- CaScCu₂ (space group P4/mmm): r2SCAN (remark: metallic, and in good metals electrons carry most of the heat) bulk over shear modulus 2.18, longitudinal sound speed 4.58 km/s, transverse sound speed 2.44 km/s, mean sound speed 2.73 km/s, Debye temperature 302 K, minimum lattice thermal conductivity 0.73 W/(m K)
- Sc₅TiIn₂ (space group Amm2): r2SCAN (remark: metallic, and in good metals electrons carry most of the heat) bulk over shear modulus 1.61, longitudinal sound speed 5.30 km/s, transverse sound speed 3.09 km/s, mean sound speed 3.43 km/s, Debye temperature 362 K, minimum lattice thermal conductivity 0.80 W/(m K)
- Lu₃Co (space group Pnma): r2SCAN (remark: metallic, and in good metals electrons carry most of the heat) bulk over shear modulus 2.49, longitudinal sound speed 2.91 km/s, transverse sound speed 1.49 km/s, mean sound speed 1.66 km/s, Debye temperature 174 K, minimum lattice thermal conductivity 0.40 W/(m K)
- YIrIn (space group P6̄2m): r2SCAN (remark: metallic, and in good metals electrons carry most of the heat) bulk over shear modulus 3.08, longitudinal sound speed 4.07 km/s, transverse sound speed 1.94 km/s, mean sound speed 2.18 km/s, Debye temperature 234 K, minimum lattice thermal conductivity 0.58 W/(m K)
- Ca₂ZnAs₂ (space group Cmc2₁): r2SCAN bulk over shear modulus 1.56, longitudinal sound speed 4.83 km/s, transverse sound speed 2.84 km/s, mean sound speed 3.15 km/s, Debye temperature 326 K, minimum lattice thermal conductivity 0.71 W/(m K)
- Cu₃P₂S₈ (space group P3̄m1): r2SCAN+rVV10 bulk over shear modulus 1.55, longitudinal sound speed 3.56 km/s, transverse sound speed 2.09 km/s, mean sound speed 2.32 km/s, Debye temperature 251 K, minimum lattice thermal conductivity 0.57 W/(m K)
- Sr₅Pa₃O₁₂ (space group P6̄2m): r2SCAN (remark: metallic, and in good metals electrons carry most of the heat) bulk over shear modulus 1.86, longitudinal sound speed 4.98 km/s, transverse sound speed 2.79 km/s, mean sound speed 3.10 km/s, Debye temperature 365 K, minimum lattice thermal conductivity 0.92 W/(m K)
- Ca₂Rh₃IrSn₄ (space group P4̄m2): r2SCAN (remark: metallic, and in good metals electrons carry most of the heat) bulk over shear modulus 4.34, longitudinal sound speed 4.16 km/s, transverse sound speed 1.75 km/s, mean sound speed 1.97 km/s, Debye temperature 212 K, minimum lattice thermal conductivity 0.55 W/(m K)
- MnAu₈In₂ (space group Immm): r2SCAN (remark: metallic, and in good metals electrons carry most of the heat) bulk over shear modulus 6.20, longitudinal sound speed 3.11 km/s, transverse sound speed 1.13 km/s, mean sound speed 1.29 km/s, Debye temperature 144 K, minimum lattice thermal conductivity 0.42 W/(m K)
- Pd₂PtSb (space group P4/mmm): r2SCAN (remark: metallic, and in good metals electrons carry most of the heat) bulk over shear modulus 5.12, longitudinal sound speed 4.06 km/s, transverse sound speed 1.60 km/s, mean sound speed 1.81 km/s, Debye temperature 212 K, minimum lattice thermal conductivity 0.63 W/(m K)
- ZrRh₆Ge₃P (space group P6̄m2): r2SCAN (remark: metallic, and in good metals electrons carry most of the heat) bulk over shear modulus 2.56, longitudinal sound speed 5.81 km/s, transverse sound speed 2.94 km/s, mean sound speed 3.30 km/s, Debye temperature 401 K, minimum lattice thermal conductivity 1.1 W/(m K)
- cubic Rb₂KGaF₆: r2SCAN bulk over shear modulus 2.27, longitudinal sound speed 4.23 km/s, transverse sound speed 2.23 km/s, mean sound speed 2.49 km/s, Debye temperature 289 K, minimum lattice thermal conductivity 0.73 W/(m K)
- Ca₇MgZn₂ (space group I4/mmm): r2SCAN (remark: metallic, and in good metals electrons carry most of the heat) bulk over shear modulus 2.13, longitudinal sound speed 4.24 km/s, transverse sound speed 2.28 km/s, mean sound speed 2.54 km/s, Debye temperature 233 K, minimum lattice thermal conductivity 0.46 W/(m K)
- VNi₄Al (space group C2/m): r2SCAN (remark: metallic, and in good metals electrons carry most of the heat) bulk over shear modulus 2.60, longitudinal sound speed 6.42 km/s, transverse sound speed 3.23 km/s, mean sound speed 3.63 km/s, Debye temperature 482 K, minimum lattice thermal conductivity 1.4 W/(m K)
- MgPd₃Ga₂ (space group P4/mmm): r2SCAN (remark: metallic, and in good metals electrons carry most of the heat) bulk over shear modulus 3.32, longitudinal sound speed 4.50 km/s, transverse sound speed 2.08 km/s, mean sound speed 2.35 km/s, Debye temperature 284 K, minimum lattice thermal conductivity 0.79 W/(m K)
- BaSrMgF₆ (space group P3̄1c): r2SCAN bulk over shear modulus 2.57, longitudinal sound speed 4.58 km/s, transverse sound speed 2.32 km/s, mean sound speed 2.60 km/s, Debye temperature 298 K, minimum lattice thermal conductivity 0.76 W/(m K)
- Nb₂NiIr₅ (space group Amm2): r2SCAN (remark: metallic, and in good metals electrons carry most of the heat) bulk over shear modulus 1.93, longitudinal sound speed 5.57 km/s, transverse sound speed 3.08 km/s, mean sound speed 3.43 km/s, Debye temperature 419 K, minimum lattice thermal conductivity 1.1 W/(m K)
- KV(HPO₃)₂ (space group Cmc2₁): r2SCAN+U bulk over shear modulus 1.88, longitudinal sound speed 5.87 km/s, transverse sound speed 3.27 km/s, mean sound speed 3.65 km/s, Debye temperature 467 K, minimum lattice thermal conductivity 1.3 W/(m K)
- Ca₂LaSbO₆ (space group R3̄): r2SCAN bulk over shear modulus 2.04, longitudinal sound speed 6.50 km/s, transverse sound speed 3.54 km/s, mean sound speed 3.95 km/s, Debye temperature 482 K, minimum lattice thermal conductivity 1.3 W/(m K)
- Ni₃Ga₂Al₂ (space group R3̄m): r2SCAN (remark: metallic, and in good metals electrons carry most of the heat) bulk over shear modulus 2.27, longitudinal sound speed 5.89 km/s, transverse sound speed 3.10 km/s, mean sound speed 3.47 km/s, Debye temperature 440 K, minimum lattice thermal conductivity 1.2 W/(m K)
- SrCa₂CoF₈ (space group P2/m): r2SCAN+U bulk over shear modulus 2.74, longitudinal sound speed 5.72 km/s, transverse sound speed 2.83 km/s, mean sound speed 3.18 km/s, Debye temperature 399 K, minimum lattice thermal conductivity 1.1 W/(m K)
- Ba₂IrO₄ (space group P4/mmm): r2SCAN bulk over shear modulus 1.88, longitudinal sound speed 4.04 km/s, transverse sound speed 2.26 km/s, mean sound speed 2.51 km/s, Debye temperature 279 K, minimum lattice thermal conductivity 0.66 W/(m K)
- Ag₅AuF₂ (space group I4/mmm): r2SCAN (remark: metallic, and in good metals electrons carry most of the heat) bulk over shear modulus 9.19, longitudinal sound speed 3.44 km/s, transverse sound speed 1.06 km/s, mean sound speed 1.21 km/s, Debye temperature 145 K, minimum lattice thermal conductivity 0.50 W/(m K)
- CaLa₃GaSi₃ (space group Pmm2): r2SCAN (remark: metallic, and in good metals electrons carry most of the heat) bulk over shear modulus 1.56, longitudinal sound speed 4.86 km/s, transverse sound speed 2.86 km/s, mean sound speed 3.17 km/s, Debye temperature 319 K, minimum lattice thermal conductivity 0.67 W/(m K)